First-principles data

A Zn atom (bonded to 4 O; 3.57 Å from the defect) at interstitial H (charge +1; as a hydroxyl; nearest metals Ga at 2.4 Å, Zn at 2.4 Å, Ga at 2.6 Å, Ga at 3.1 Å and Ga at 3.3 Å) in amorphous gallium-zinc oxide (2:1 Ga:Zn) was studied in DFT-r2SCAN (remark: not checked against measurements; a learned potential made the glass; without the cell's charged background, about 0.2 eV higher per unit of positive charge; with the core hole its sign may differ), where its initial-state contribution to the Zn 1s binding energy shift from the average over Zn atoms in the defect-free film equals -0.01 eV and its initial-state contribution to the Zn 1s binding energy shift, referenced to the same atom with no defect present equals 0.20 eV. Within DFT-r2SCAN, a Zn atom (bonded to 3 O and 2 H; to 4 O without the defect; 1.66 Å from the defect) at an O vacancy holding two H (charge 0; as two H on metals; the missing O was bonded to 2 Ga and 1 Zn; nearest metals Zn at 1.7 Å, Ga at 1.9 Å, Ga at 2.1 Å, Ga at 3.1 Å and Zn at 3.3 Å) in a-InGaZnO (In:Ga:Zn = 1:2:1) (remark: not checked against measurements; a learned potential made the glass; with the core hole its sign may differ) is found to have an initial-state contribution to the Zn 1s binding energy shift from the average over Zn atoms in the defect-free film of 0.81 eV and an initial-state contribution to the Zn 1s binding energy shift, referenced to the same atom with no defect present of 0.68 eV. Within DFT-r2SCAN, a Zn atom (bonded to 3 O and 1 H; to 4 O without the defect; 1.65 Å from the defect) at an O vacancy with one H 2.9 Å away (charge -1; as H on metal; the missing O was bonded to 1 Ga and 2 Zn; the metals nearest to the vacant site are Ga at 1.5 Å, Zn at 1.7 Å, Zn at 1.8 Å, Zn at 2.7 Å and Ga at 3.3 Å) in a-InGaZnO (In:Ga:Zn = 1:3:6) (remark: not checked against measurements; a learned potential made the glass; metals trap two of the electrons, and in HSE06 such forms are almost never as stable as charge +1; without the cell's charged background, about 0.2 eV higher per unit of positive charge; with the core hole its sign may differ) is found to have an initial-state contribution to the Zn 1s binding energy shift from the average over Zn atoms in the defect-free film of 0.85 eV and an initial-state contribution to the Zn 1s binding energy shift, referenced to the same atom with no defect present of 0.48 eV. Within DFT-r2SCAN, a Zn atom (bonded to 4 O; 2.34 Å from the defect) at interstitial H (charge -1; as a hydroxyl; nearest metals Zn at 2.3 Å, Zn at 2.4 Å, Zn at 2.4 Å, Zn at 2.7 Å and Ga at 2.9 Å) in amorphous gallium-zinc oxide (1:2 Ga:Zn) (remark: not checked against measurements; a learned potential made the glass; it may ionize in a larger cell; metals trap two of the electrons, and in HSE06 such forms are almost never as stable as charge +1; includes a lasting rearrangement of the glass; without the cell's charged background, about 0.2 eV higher per unit of positive charge; with the core hole its sign may differ) is found to have an initial-state contribution to the Zn 1s binding energy shift from the average over Zn atoms in the defect-free film of 0.14 eV and an initial-state contribution to the Zn 1s binding energy shift, referenced to the same atom with no defect present of 0.33 eV. A Zn atom (bonded to 4 O; to 5 O without the defect; 2.27 Å from the defect) at interstitial H (charge -1; as a hydroxyl; nearest metals Zn at 2.3 Å, Zn at 2.4 Å, Zn at 2.5 Å, Zn at 2.5 Å and Zn at 2.5 Å) in amorphous indium-zinc oxide (1:3 In:Zn) was studied in DFT-r2SCAN (remark: not checked against measurements; a learned potential made the glass; it may ionize in a larger cell; metals trap two of the electrons, and in HSE06 such forms are almost never as stable as charge +1; without the cell's charged background, about 0.2 eV higher per unit of positive charge; with the core hole its sign may differ), where its initial-state contribution to the Zn 1s binding energy shift from the average over Zn atoms in the defect-free film equals 0.47 eV and its initial-state contribution to the Zn 1s binding energy shift, referenced to the same atom with no defect present equals 0.39 eV. Within DFT-r2SCAN, a Zn atom (neighbours O at 1.96, 2.04, 2.04 and 2.50 Å; H at 1.68 Å; nearest metal Zn at 2.94 Å; 1.68 Å from the defect) at an O vacancy holding two H (charge 0; as two H on metals; the missing O was bonded to 2 In and 2 Zn; nearest metals In at 2.0 Å, Zn at 2.1 Å, Zn at 2.2 Å, In at 2.9 Å and Ga at 3.1 Å) in a-InGaZnO (In:Ga:Zn = 1:1:4) (remark: not checked against measurements; a learned potential made the glass; with the core hole its sign may differ) is found to have an initial-state contribution to the Zn 1s binding energy shift from the average over Zn atoms in the defect-free film of 0.62 eV and an initial-state contribution to the Zn 1s binding energy shift, referenced to the same atom with no defect present of 0.44 eV. Within DFT-r2SCAN, a Zn atom (bonded to 4 O; 3.58 Å from the defect) at interstitial H (charge -1; as H on metal; nearest metals In at 1.8 Å, In at 2.0 Å, Zn at 2.9 Å, Zn at 3.1 Å and In at 3.4 Å) in amorphous indium-zinc oxide (2:1 In:Zn) (remark: not checked against measurements; a learned potential made the glass; usually not the lowest form at this charge; without the cell's charged background, about 0.2 eV higher per unit of positive charge; with the core hole its sign may differ) is found to have an initial-state contribution to the Zn 1s binding energy shift from the average over Zn atoms in the defect-free film of -0.46 eV and an initial-state contribution to the Zn 1s binding energy shift, referenced to the same atom with no defect present of -0.32 eV. Within DFT-r2SCAN, a Zn atom (bonded to 4 O; to 5 O without the defect; 1.83 Å from the defect) at an O vacancy (charge 0; the missing O was bonded to 1 Ga and 3 Zn; nearest metals Zn at 1.4 Å, Zn at 1.8 Å, Zn at 2.1 Å, Ga at 2.2 Å and Ga at 3.5 Å) in amorphous Ga-Zn oxide (Ga:Zn = 1:1) (remark: not checked against measurements; a learned potential made the glass; with the core hole its sign may differ) is found to have an initial-state contribution to the Zn 1s binding energy shift from the average over Zn atoms in the defect-free film of 0.35 eV and an initial-state contribution to the Zn 1s binding energy shift, referenced to the same atom with no defect present of 0.65 eV. Within DFT-r2SCAN, a Zn atom (bonded to 4 O; 3.63 Å from the defect) at an O vacancy holding two H (charge +2; as one H on metal and a hydroxyl; the missing O was bonded to 4 In; nearest metals In at 2.2 Å, In at 2.2 Å, In at 2.5 Å, Zn at 3.0 Å and In at 3.1 Å) in a-InGaZnO (In:Ga:Zn = 2:1:3) (remark: not checked against measurements; a learned potential made the glass; includes a lasting rearrangement of the glass; without the cell's charged background, about 0.2 eV higher per unit of positive charge; with the core hole its sign may differ) is found to have an initial-state contribution to the Zn 1s binding energy shift from the average over Zn atoms in the defect-free film of -0.37 eV and an initial-state contribution to the Zn 1s binding energy shift, referenced to the same atom with no defect present of 0.12 eV. Within DFT-r2SCAN, a Zn atom (neighbours O at 1.83, 1.86 and 1.95 Å; nearest metal Zn at 2.95 Å; 2.75 Å from the defect) at interstitial H (charge +1; as a hydroxyl; nearest metals Zn at 2.2 Å, Zn at 2.3 Å, Zn at 2.5 Å, Zn at 2.8 Å and Zn at 2.9 Å) in amorphous indium-zinc oxide (1:5 In:Zn) (remark: not checked against measurements; a learned potential made the glass; without the cell's charged background, about 0.2 eV higher per unit of positive charge; with the core hole its sign may differ) is found to have an initial-state contribution to the Zn 1s binding energy shift from the average over Zn atoms in the defect-free film of 1.14 eV and an initial-state contribution to the Zn 1s binding energy shift, referenced to the same atom with no defect present of 0.99 eV. Within DFT-r2SCAN, a Zn atom (bonded to 4 O; to 5 O without the defect; 1.73 Å from the defect) at an O vacancy with one H 4.0 Å away (charge -1; as H on metal; the missing O was bonded to 2 In and 1 Ga; the metals nearest to the vacant site are Zn at 1.7 Å, In at 2.0 Å, In at 2.5 Å, Zn at 3.0 Å and Ga at 3.5 Å) in amorphous InGaZnO4 quenched at 270 K/ps (remark: not checked against measurements; a learned potential made the glass; it may ionize in a larger cell; metals trap two of the electrons, and in HSE06 such forms are almost never as stable as charge +1; without the cell's charged background, about 0.2 eV higher per unit of positive charge; with the core hole its sign may differ) is found to have an initial-state contribution to the Zn 1s binding energy shift from the average over Zn atoms in the defect-free film of 0.43 eV and an initial-state contribution to the Zn 1s binding energy shift, referenced to the same atom with no defect present of 0.80 eV. A Zn atom (neighbours O at 1.77 and 1.80 Å; nearest metal Zn at 2.86 Å; 2.45 Å from the defect) at an O vacancy (charge +2; the missing O was bonded to 1 Ga and 2 Zn; nearest metals Ga at 1.8 Å, Zn at 2.1 Å, Zn at 2.5 Å, Zn at 3.2 Å and Zn at 3.6 Å) in amorphous gallium-zinc oxide (1:5 Ga:Zn) was studied in DFT-r2SCAN (remark: not checked against measurements; a learned potential made the glass; without the cell's charged background, about 0.2 eV higher per unit of positive charge; with the core hole its sign may differ), where its initial-state contribution to the Zn 1s binding energy shift from the average over Zn atoms in the defect-free film equals 1.58 eV and its initial-state contribution to the Zn 1s binding energy shift, referenced to the same atom with no defect present equals 1.73 eV. A Zn atom (bonded to 4 O; 3.62 Å from the defect) at interstitial H (charge -1; as H on metal; nearest metals Ga at 1.7 Å, In at 1.9 Å, In at 2.3 Å, Zn at 3.2 Å and Ga at 3.5 Å) in a-InGaZnO (In:Ga:Zn = 3:1:2) was studied in DFT-r2SCAN (remark: not checked against measurements; a learned potential made the glass; usually not the lowest form at this charge; without the cell's charged background, about 0.2 eV higher per unit of positive charge; with the core hole its sign may differ), where its initial-state contribution to the Zn 1s binding energy shift from the average over Zn atoms in the defect-free film equals -0.56 eV and its initial-state contribution to the Zn 1s binding energy shift, referenced to the same atom with no defect present equals -0.17 eV. Within DFT-r2SCAN, a Zn atom (bonded to 4 O; 2.53 Å from the defect) at an O vacancy holding two H (charge 0; as two H on metals; the missing O was bonded to 3 In; nearest metals In at 1.9 Å, In at 2.3 Å, In at 2.4 Å, Zn at 3.2 Å and Zn at 3.3 Å) in amorphous indium-zinc oxide (1:1 In:Zn) (remark: not checked against measurements; a learned potential made the glass; includes a lasting rearrangement of the glass; with the core hole its sign may differ) is found to have an initial-state contribution to the Zn 1s binding energy shift from the average over Zn atoms in the defect-free film of 0.12 eV and an initial-state contribution to the Zn 1s binding energy shift, referenced to the same atom with no defect present of -0.13 eV. A Zn atom (bonded to 4 O; 3.03 Å from the defect) at an O vacancy holding one H (charge +1; as H on metal; the missing O was bonded to 2 In and 1 Ga; nearest metals Ga at 1.9 Å, In at 1.9 Å, In at 2.5 Å, Ga at 2.9 Å and Zn at 3.0 Å) in amorphous In-Ga-Zn oxide (In:Ga:Zn = 2:3:1) was studied in DFT-r2SCAN (remark: not checked against measurements; a learned potential made the glass; without the cell's charged background, about 0.2 eV higher per unit of positive charge; with the core hole its sign may differ), where its initial-state contribution to the Zn 1s binding energy shift from the average over Zn atoms in the defect-free film equals 0.60 eV and its initial-state contribution to the Zn 1s binding energy shift, referenced to the same atom with no defect present equals 0.47 eV. Within DFT-r2SCAN, a Zn atom (neighbours O at 1.88, 1.89 and 2.02 Å; nearest metal Zn at 2.97 Å; 2.39 Å from the defect) at an O vacancy (charge +2; the missing O was bonded to 2 In and 2 Zn; nearest metals Zn at 2.4 Å, In at 2.6 Å, Zn at 2.6 Å, In at 2.7 Å and In at 3.3 Å) in a-InGaZnO (In:Ga:Zn = 5:1:3) (remark: not checked against measurements; a learned potential made the glass; includes a lasting rearrangement of the glass; without the cell's charged background, about 0.2 eV higher per unit of positive charge; with the core hole its sign may differ) is found to have an initial-state contribution to the Zn 1s binding energy shift from the average over Zn atoms in the defect-free film of 1.08 eV and an initial-state contribution to the Zn 1s binding energy shift, referenced to the same atom with no defect present of 0.93 eV.